Within PET-MAD-S 1.6 (machine-learned potential), AgOsYLu (F4̄3m, cubic) is found to have a bulk modulus of 96 GPa.

NiPd₂PtSi₄ (Pm, monoclinic) was studied in PET-OMat-S (machine-learned potential), where its bulk modulus equals 153 GPa.